DFT results

MgO (space group Fm-3m), Sc on Mg's site next to a vacancy of Mg, charge 0, spin 1/2, about Cs symmetry, nucleus: Mg with 6 O at 2.01 to 2.22 Å, 2.22 Å from the atom with the most spin by hybrid DFT (HSE06) (remark: HSE06, which gave the structure, may spread the hole too far) => quadrupole coupling eQVzz/h of ²⁵Mg 5.94 MHz, field-gradient asymmetry η 0.03, net spin on the atom (in its Voronoi cell) 0.008 electrons, net s spin on the atom (in its PAW sphere) -0.002 electrons, net p spin on the atom (in its PAW sphere) 0.001 electrons, net d spin on the atom (in its PAW sphere) 0.003 electrons
diamond (C), vacancy-magnesium pair (V_C–Mg_C), charge -3, spin 1/2, about Ci symmetry, nucleus: Mg with 6 C at 2.05 to 2.07 Å, part of the defect, 2.06 Å from the atom with the most spin by hybrid DFT (HSE06) => quadrupole coupling eQVzz/h of ²⁵Mg -9.39 MHz, field-gradient asymmetry η 0.45, net spin on the atom (in its Voronoi cell) 0.025 electrons, net s spin on the atom (in its PAW sphere) -0.004 electrons, net p spin on the atom (in its PAW sphere) -0.006 electrons, net d spin on the atom (in its PAW sphere) 0.024 electrons
h-BN (space group P6₃/mmc), magnesium-carbon pair (Mg_B–C_B), at the measured lattice, charge +1, spin 1/2, about C1 symmetry, nucleus: Mg with 4 N at 1.94 to 2.14 Å, part of the defect, 1.97 Å from the atom with the most spin by DD-PBE0 on HSE06 geometries => quadrupole coupling eQVzz/h of ²⁵Mg -8.82 MHz, net spin on the atom (in its Voronoi cell) 0.001 electrons
α-Al₂O₃ (space group R3̄c), magnesium-magnesium pair (Mg_Al–Mg_Al), charge -1, spin 1/2, about C1 symmetry, nucleus: Mg with 6 O at 1.91 to 2.29 Å, part of the defect, 2.29 Å from the atom with the most spin by hybrid DFT (HSE06) => quadrupole coupling eQVzz/h of ²⁵Mg 9.01 MHz, field-gradient asymmetry η 0.25, net spin on the atom (in its Voronoi cell) 0.004 electrons, net s spin on the atom (in its PAW sphere) -0.001 electrons, net d spin on the atom (in its PAW sphere) 0.001 electrons
monoclinic HfO₂ (space group P2₁/c), tantalum-magnesium pair (Ta_Hf–Mg_Hf), charge -2, spin 1/2, about C1 symmetry, nucleus: Mg with 6 O at 2.04 to 2.26 Å, part of the defect, 3.15 Å from the atom with the most spin by hybrid DFT (HSE06) => quadrupole coupling eQVzz/h of ²⁵Mg 3.14 MHz, field-gradient asymmetry η 0.24, net spin on the atom (in its Voronoi cell) 0.001 electrons